DFT results

Formula	Symmetry	Case	Theory	Remark	Isotropic ¹⁷O HFCC [MHz]	A<sub>dip</sub>(¹⁷O) (A∥ = A<sub>iso</sub> + 2A_dip) [MHz]	Quadrupolar coupling constant χ of oxygen-17 [MHz]	Atomic spin population (Voronoi partitioning) [electrons]
α-Al<sub>2</sub>O<sub>3</sub>	R-3c, #167	Zn replacing Al complexed with Zn replacing Al, charge +1, spin 3/2, about C1 symmetry, nucleus: O with 3 Al at 1.89 to 1.98 Å and 1 Zn at 2.09 Å, 2.57 Å from the atom with the most spin	PBEsol on HSE06 geometries	the ground state is unsure	-6.43	-12.5	-3.88	0.239
monoclinic HfO2	P21/c	C on O's site next to Ta on Hf's site, charge +2, spin 1/2, on the O site with 3 Hf at a mean 2.08 Å, about C1 symmetry, nucleus: O with 1 Ta at 2.01 Å and 2 Hf at 2.11 to 2.20 Å, 2.6 Å from the atom with the most spin	DD-PBE0 on HSE06 geometries	-	-13.5	-8.77	-2.02	0.058